{"compound": "hexagonal CuGaN₂Ti₄", "space_group": "P-6m2", "system": "(11-20) slab, t_film = 7.4 Å", "method": "DFT (LDA)", "remark": "doubtful: it includes the strain energy of another functional's geometry", "γ_surf [J m⁻²]": 2.37}
{"compound": "monoclinic FSeTl₃", "space_group": "P2₁/m", "system": "(0 1 0) slab, t_film = 8.4 Å", "method": "DFT-r2SCAN", "γ_surf [J m⁻²]": 0.16}
{"compound": "monoclinic AlCs₆Sb₃", "space_group": "P2₁/m", "system": "(0 1 0) slab, t_film = 12.9 Å", "method": "r2SCAN+rVV10", "remark": "doubtful: it includes the strain energy of another functional's geometry", "γ_surf [J m⁻²]": 0.34}
{"compound": "tetragonal Bi₂IrSc₄", "space_group": "I4/mcm", "system": "(1 0 1) slab, t_film = 12.3 Å", "method": "DFT-HSE06", "remark": "doubtful: it includes the strain energy of another functional's geometry", "γ_surf [J m⁻²]": 1.17}
{"compound": "monoclinic C₃Ti₂W₂", "space_group": "C2/m", "system": "(1 1 0) slab, t_film = 8.7 Å", "method": "DFT-r2SCAN", "γ_surf [J m⁻²]": 3.11}
{"compound": "orthorhombic Ga₄Mg₂Zn₃", "space_group": "Fmmm", "system": "(1 1 0) slab, t_film = 6.6 Å", "method": "DFT-HSE06", "remark": "doubtful: it includes the strain energy of another functional's geometry", "γ_surf [J m⁻²]": 0.70}
{"compound": "Sc2CuSe", "space_group": "Cmcm", "system": "(010) surface, 10.5 Å film", "method": "HISS", "remark": "doubtful: it includes the strain energy of another functional's geometry", "γ_surf [J m⁻²]": 0.34}
{"compound": "tetragonal Co₄Ni₅", "space_group": "I4/mmm", "system": "(1 0 0) slab, t_film = 11.0 Å", "method": "DFT-HSE06", "remark": "doubtful: it includes the strain energy of another functional's geometry", "γ_surf [J m⁻²]": 1.91}
{"compound": "monoclinic Ga₅P₄Sb", "space_group": "Cm", "system": "(0 1 0) slab, t_film = 7.9 Å", "method": "DFT-r2SCAN", "γ_surf [J m⁻²]": 0.75}
{"compound": "orthorhombic GeOZr₃", "space_group": "Cmcm", "system": "(1 1 0) slab, t_film = 13.4 Å", "method": "SevenNet-0 (machine-learned potential)", "γ_surf [J m⁻²]": 1.35}
{"compound": "monoclinic Al₄Cu₂Ti₃", "space_group": "C2/m", "system": "(0 0 1) slab, t_film = 13.5 Å", "method": "DFT-r2SCAN", "γ_surf [J m⁻²]": 1.76}
{"compound": "tetragonal Mg₂RhZr", "space_group": "P4mm", "system": "(1 1 0) slab, t_film = 9.2 Å", "method": "DFT-PBEsol", "γ_surf [J m⁻²]": 1.28}